DFT results

Task: estimate the PBE+D3(BJ) result for orthorhombic Li2AgF3 in Immm (at 4.5 GPa).
Answer: hole effective mass m_h* harmonically averaged over directions 1.371 mₑ

Task: estimate the r2SCAN meta-GGA result for orthorhombic AlAuF4 in Cmmm (remark: doubtful).
Answer: hole effective mass m_h* harmonically averaged over directions 1.688 mₑ

Q: What does PBE+D3 give for wurtzite AlSb in P63mc (+1.5% biaxial strain in the (0001) plane)?
A: The hole effective mass m_h* harmonically averaged over directions is 0.196 mₑ.
Experimentally, unstrained AlSb (zincblende, F-43m) has a hole mass of 0.4 m_e (300 K).

Q: What does DFT-LDA give for hexagonal MoSeTe in P-6m2 (remark: doubtful)?
A: The hole effective mass m_h* harmonically averaged over directions is 0.979 mₑ.

Q: What does r2SCAN meta-GGA give for orthorhombic PbTi2Ba3O9 in Amm2?
A: The hole effective mass m_h* harmonically averaged over directions is 1.511 mₑ.

Task: estimate the DFT (PBEsol) result for Li8HfO6 in R-3.
Answer: hole effective mass m_h* harmonically averaged over directions 1.232 mₑ

Task: estimate the rVV10 result for orthorhombic AlBN2 in Amm2 (at 1 GPa).
Answer: hole effective mass m_h* harmonically averaged over directions 1.718 mₑ

Task: estimate the vdW-DF-cx result for rhombohedral WZrLi2O6 in R3.
Answer: hole effective mass m_h* harmonically averaged over directions 2.250 mₑ

Q: What does WC give for rhombohedral ordered Al1.5Ga0.5S3 in R3?
A: The hole effective mass m_h* harmonically averaged over directions is 0.662 mₑ.

Q: What does mBJ give for rhombohedral InSbSe3 in R3m (+1.5% biaxial strain in the (0001) plane, other dimensions held)?
A: The hole effective mass m_h* harmonically averaged over directions is 0.702 mₑ.

Task: estimate the DFT-LDA result for rhombohedral ordered Ga0.125Al0.875P in R3m.
Answer: hole effective mass m_h* harmonically averaged over directions 0.422 mₑ

Q: What does DFT-LDA give for monoclinic AlSc2N3 in C2/m?
A: The hole effective mass m_h* harmonically averaged over directions is 0.402 mₑ.

Q: What does AM05 give for monoclinic NbLaBa2O6 in C2/m (remark: doubtful)?
A: The hole effective mass m_h* harmonically averaged over directions is 1.786 mₑ.

Task: estimate the DFT (PBEsol) result for tetragonal ordered SrHf0.5Zr0.5O3 in P4/m (on the lattice of Sr2HfTiO6).
Answer: hole effective mass m_h* harmonically averaged over directions 1.190 mₑ

Task: estimate the AM05 result for AgCuCl2 in P3m1 (+2.4% biaxial strain in the (0001) plane).
Answer: hole effective mass m_h* harmonically averaged over directions 1.076 mₑ, energy difference ΔE with respect to the unstrained lattice 2.661 meV per atom and direction-averaged in-plane stress σ_ip (positive for tension) 0.820 GPa

Task: estimate the DFT (PBEsol) result for PbTeO3 in P21/m (-1% uniaxial strain along [010]).
Answer: hole effective mass m_h* harmonically averaged over directions 1.141 mₑ

Task: estimate the DFT (PBE) result for orthorhombic K5PS4Cl2 in Amm2 (remark: doubtful).
Answer: hole effective mass m_h* harmonically averaged over directions 3.028 mₑ

Q: What does DFT (PBE) give for LaScAl2O6 in P4/mmm?
A: The hole effective mass m_h* harmonically averaged over directions is 0.770 mₑ.

Q: What does DFT (PBEsol) give for monoclinic ordered Si0.5Ge2.5N4 in Pm (-2.4% biaxial strain in the (001) plane) (remark: doubtful)?
A: The hole effective mass m_h* harmonically averaged over directions is 3.359 mₑ and the energy difference ΔE with respect to the unstrained lattice is 17.26 meV per atom.

Task: estimate the rSCAN result for a free-standing 2D crystal of ordered Hf0.5Zr0.5Se2.
Answer: hole effective mass m_h* harmonically averaged over directions 0.186 mₑ

Task: estimate the rev-vdW-DF2 result for monoclinic Hg2SO4 in P2/c (-2% biaxial strain in the (001) plane).
Answer: hole effective mass m_h* harmonically averaged over directions 0.499 mₑ, energy difference ΔE with respect to the unstrained lattice 2.578 meV per atom and direction-averaged in-plane stress σ_ip (positive for tension) -1.011 GPa

Task: estimate the LAK result for rhombohedral CdCs2SeSO6 in R3m (at 1.5 GPa) (remark: doubtful).
Answer: hole effective mass m_h* harmonically averaged over directions 6.919 mₑ

Q: What does DFT-LDA give for tetragonal PbMgO2 in P4mm?
A: The hole effective mass m_h* harmonically averaged over directions is 1.015 mₑ.

Q: What does GLLB-SC give for Zn6S5Se in P3m1 (-3% biaxial strain in the (0001) plane, other dimensions held)?
A: The hole effective mass m_h* harmonically averaged over directions is 0.452 mₑ.

Task: estimate the GLLB-SC result for rhombohedral ordered Cd0.5Zn0.5Te in R3m (-1% uniaxial strain along [11-20]).
Answer: hole effective mass m_h* harmonically averaged over directions 0.194 mₑ

Q: What does rSCAN give for Al6AsP2Sb3 in Cm?
A: The hole effective mass m_h* harmonically averaged over directions is 0.235 mₑ.

Q: What does DFT-LDA give for triclinic ordered ZrBr2.5Cl1.5 in P1 (remark: doubtful)?
A: The hole effective mass m_h* harmonically averaged over directions is 1.286 mₑ.

Q: What does DFT (PBE) give for orthorhombic ordered In0.5Al0.5BP2 in Amm2 (+1% uniaxial strain along [001])?
A: The hole effective mass m_h* harmonically averaged over directions is 0.279 mₑ, the energy difference ΔE with respect to the unstrained lattice is 0.884 meV per atom and the uniaxial tensile stress (negative in compression) is 1.706 GPa.

Task: estimate the rSCAN result for rhombohedral Cd3Cu2P10 in R3m (+1% uniaxial strain along [1-100]) (remark: doubtful).
Answer: hole effective mass m_h* harmonically averaged over directions 0.329 mₑ

Q: What does PBE+D3(BJ) give for trigonal Hf2ZrS4Se2 in P3m1 (-0.5% biaxial strain in the (0001) plane)?
A: The hole effective mass m_h* harmonically averaged over directions is 0.300 mₑ, the energy difference ΔE with respect to the unstrained lattice is 0.645 meV per atom and the direction-averaged in-plane stress σ_ip (positive for tension) is -0.801 GPa.

Task: estimate the DFT (PBEsol) result for monoclinic ordered Ge0.75Si0.25O2 in P2/m.
Answer: hole effective mass m_h* harmonically averaged over directions 1.258 mₑ

Task: estimate the r2SCAN meta-GGA result for KBiHfTiO6 in F-43m (remark: doubtful).
Answer: hole effective mass m_h* harmonically averaged over directions 1.505 mₑ